{"compound": "Zr4GeC2S", "space_group": "P-6m2", "method": "PET-OMAD-S (machine-learned potential)", "lowest ω_opt(Γ) (< 0 if imaginary) [cm⁻¹]": 89.73}
{"compound": "Ba2PI", "space_group": "R-3m", "method": "DFT-PBEsol", "lowest ω_opt(Γ) (< 0 if imaginary) [cm⁻¹]": 57.43}